Simulation summary

GeSb2Te4(0001) covered by ferroelectric orthorhombic HfO2(100); r²SCAN+rVV10; work of interfacial separation 0.34 J/m²; shortest nearest-neighbor distance across the interface 3.04 Å; interface dipole potential 0.71 eV
CuAlTe2(001) covered by CoGa3(001); r²SCAN+rVV10; shortest nearest-neighbor distance across the interface 2.31 Å; interface dipole potential -0.81 eV
Pb(111)–Nb-terminated NbB2(0001) interface; r²SCAN+rVV10; work of separation (WoS) 2.79 J/m²; work of adhesion (capped at twice the metal surface energy) 0.93 J/m²; contact angle 0 degrees; equilibrium interfacial distance d_0 2.48 Å
YB6(110)/AgCl(100) Schottky contact; r²SCAN+rVV10 with HSE06 band edges (remark: this method failed a lab check: a barrier's change between two metals on one substrate); n-SBH 0.23 eV; p-SBH 2.13 eV
Fm-3m Pd(100) on I4/mmm Ba2ZrS4(001); r²SCAN+rVV10; shortest nearest-neighbor distance across the interface 2.25 Å; interface dipole potential 1.89 eV
CuAlSe2(101)/tetragonal GeO2(110) junction; r²SCAN+rVV10 with HSE06 band edges; band offset VBM(film) − VBM(substrate) 3.33 eV; band offset CBM(film) − CBM(substrate) 1.89 eV
PtS2/MoTeSe vdW heterojunction; r²SCAN+rVV10 with HSE06 band edges (remark: this method failed a lab check: barrier for holes); band offset VBM(bottom layer) − VBM(top layer) 1.108 eV
InAs(110) covered by Cu2GeTe3(010); r²SCAN+rVV10 (remark: this method failed a lab check: work of separation); work of interfacial separation 1.03 J/m²